Simulation summary

When the silver bismuth gallium selenide Ag3BiGa2Se6 in I-4, tetragonal is calculated with GGA-PBEsol, the hole effective mass (harmonic mean over directions) is 1.003 m₀.

When C17H22B10 in P-1 (at 0.5 GPa) is calculated with LDA (remark: doubtful), the hole effective mass (harmonic mean over directions) is 3.800 m₀.

We ran GGA-PBEsol on K2Na2PoSe in P4/nmm, tetragonal (remark: doubtful) and found that its hole effective mass (harmonic mean over directions) is 0.562 m₀.

We ran LAK on BaCuPS4 in I-4, tetragonal (remark: doubtful) and found that its hole effective mass (harmonic mean over directions) is 3.174 m₀.

When Be4ZnTe5 in I-4m2 is calculated with WC, the hole effective mass (harmonic mean over directions) is 0.288 m₀.

We ran r²SCAN on In5AlP6 in Pm and found that its hole effective mass (harmonic mean over directions) is 0.218 m₀.

We ran LDA on Ca2SOCl2 in C2, monoclinic (remark: doubtful) and found that its hole effective mass (harmonic mean over directions) is 1.553 m₀.

We ran r2SCAN-L on B2PAs in R3m, rhombohedral (+1.2% biaxial strain in the (10-10) plane) and found that its hole effective mass (harmonic mean over directions) is 0.261 m₀, its strain energy per atom is 4.113 meV per atom and its avg. in-plane stress (+ = tension) is 4.439 GPa.

We ran r²SCAN on spinel CdGa2O4 in Fd-3m (at 4 GPa) and found that its hole effective mass (harmonic mean over directions) is 1.466 m₀, its G_Hill is 57.52 GPa, its polycrystalline Young's modulus (Hill) is 157.5 GPa, its elastic modulus C11 is 239.3 GPa and its elastic modulus C12 is 182.0 GPa.

We ran r2SCAN+D3(BJ) on the tin phosphide SnP in Cmc21, orthorhombic and found that its hole effective mass (harmonic mean over directions) is 0.379 m₀.

When Sr2Si3O8 in C2/m is calculated with r²SCAN (remark: doubtful), the hole effective mass (harmonic mean over directions) is 2.805 m₀.

When Na2LiSbSe4 in I-4 (on the lattice of Na2LiPSe4) is calculated with WC, the hole effective mass (harmonic mean over directions) is 0.782 m₀.

We ran LDA on Mg2Pb5S5Se2 in Cm, monoclinic and found that its hole effective mass (harmonic mean over directions) is 0.241 m₀.

We ran r²SCAN on BaFeSeO6 in P312 (remark: doubtful) and found that its hole effective mass (harmonic mean over directions) is 3.061 m₀.

We ran GLLB-SC on the tungsten aluminum oxide WAlO4 in C2/m, monoclinic (+2.4% biaxial strain in the (001) plane) (remark: doubtful) and found that its hole effective mass (harmonic mean over directions) is 7.013 m₀.

When the bismuth molybdenum oxide Bi2MoO6 in I-42m, tetragonal is calculated with rMS-RPBEl (remark: doubtful), the hole effective mass (harmonic mean over directions) is 3.717 m₀.